Computed values

Task: estimate the DFT-r2SCAN result for orthorhombic NiSmGe [Pnma] (remark: 4f levels left out).
Answer: computed VBM–CBM gap 0.00 eV

Task: estimate the DFT-HSE06 result for tetragonal HgBa₂Te₂ [P4/nmm].
Answer: computed VBM–CBM gap 1.43 eV

Task: estimate the DFT-HSE06 result for La10Bi8O27 [P1].
Answer: computed VBM–CBM gap 2.23 eV

Task: estimate the r²SCAN+D4 result for Bi2Te [P-3m1].
Answer: computed VBM–CBM gap 0.00 eV

Task: estimate the r²SCAN+rVV10 result for rhombohedral Sn₂AsTe [R-3m].
Answer: computed VBM–CBM gap 0.00 eV

Q: What does DFT-HSE06 give for cubic Rh₂ZnSe₄ [Fd-3m]?
A: The computed VBM–CBM gap is 1.33 eV.

Task: estimate the DFT-HSE06 result for rhombohedral Ti₂Al₂CsF₁₅ [R-3c].
Answer: computed VBM–CBM gap 7.21 eV

Task: estimate the DFT-HSE06 result for hexagonal Nb₂BaO₄ [P6₃/mmc].
Answer: computed VBM–CBM gap 1.24 eV

Task: estimate the DFT-HSE06 result for rhombohedral AlMgLiTeO₆ [R3].
Answer: computed VBM–CBM gap 5.35 eV

Task: estimate the r²SCANh result for triclinic NbIrSn₁₄Ti₄O₄₀ [P-1].
Answer: computed VBM–CBM gap 1.85 eV

Task: estimate the DFT-HSE06 result for monoclinic Ta₂Sr₃O₈ [Pc].
Answer: computed VBM–CBM gap 5.78 eV

Task: estimate the DFT-r2SCAN result for Sr2HfZrS6 [P21/c].
Answer: computed VBM–CBM gap 1.66 eV

Task: estimate the DFT-HSE06 result for orthorhombic Ga₂SiO₅ [Pnnm].
Answer: computed VBM–CBM gap 5.16 eV

Task: estimate the DFT-HSE06 result for LiIn2SbTe2 [I-4m2].
Answer: computed VBM–CBM gap 1.14 eV

Task: estimate the DFT-HSE06 result for orthorhombic WTl₂O₆ [Pbcn].
Answer: computed VBM–CBM gap 2.82 eV

Task: estimate the DFT-PBEsol result for tetragonal SnCaAs [P4/nmm].
Answer: computed VBM–CBM gap 0.00 eV

Q: What does DD-r²SCANH with spin-orbit coupling give for monoclinic Zr₂O₆Te [P2₁]?
A: The computed VBM–CBM gap is 5.10 eV.

Q: What does G0W0 with spin-orbit coupling give for Ba4SnAs4 [P42/nmc]?
A: The computed VBM–CBM gap is 1.02 eV.

Task: estimate the DFT-PBEsol result for orthorhombic NbTaHfC₃ [Imm2].
Answer: computed VBM–CBM gap 0.00 eV

Task: estimate the DFT-HSE06 result for trigonal Zr₂HfSr₆Ge₂SiO₁₈ [P-3].
Answer: computed VBM–CBM gap 5.77 eV

Task: estimate the DFT-r2SCAN result for monoclinic Ti₄C₃Bi [C2/m].
Answer: computed VBM–CBM gap 0.00 eV

Task: estimate the DFT-HSE06 result for Mg2Sc2Ti2O9 [P-3c1].
Answer: computed VBM–CBM gap 4.72 eV

Q: What does OFR2 give for orthorhombic Mo₂VSi₆ [C222]?
A: The computed VBM–CBM gap is 0.00 eV.

Q: What does DFT-HSE06 give for trigonal ZrHfSe₃S [P3m1]?
A: The computed VBM–CBM gap is 1.05 eV.

Task: estimate the DD-r²SCANH with spin-orbit coupling result for PX-phase PTO.
Answer: computed VBM–CBM gap 3.99 eV

Q: What does DFT-HSE06 give for trigonal CuYLi₂P₂ [P3m1]?
A: The computed VBM–CBM gap is 0.47 eV.

Task: estimate the r²SCAN+rVV10 result for tetragonal AlSiAsO₆ [P4₂nm].
Answer: computed VBM–CBM gap 3.49 eV

Q: What does DFT-HSE06 give for orthorhombic TiGeO₄ [Cmmm]?
A: The computed VBM–CBM gap is 2.90 eV.

Q: What does r²SCAN+rVV10 give for orthorhombic silver aluminium sulfide [Pna2₁] (no spin)?
A: The computed VBM–CBM gap is 2.65 eV.
Experimentally, AgAlS2 (chalcopyrite, I-42d) has a band gap of 3.13 eV.

Q: What does DFT-HSE06 give for ZnGa2Se2S2 [C2]?
A: The computed VBM–CBM gap is 2.74 eV.

Q: What does DFT-HSE06 give for Mg2Si5N8 [Cc]?
A: The computed VBM–CBM gap is 4.69 eV.

Q: What does DFT-HSE06 give for tetragonal AlIn₂Cs₃Te₆ [I4/mcm]?
A: The computed VBM–CBM gap is 2.10 eV.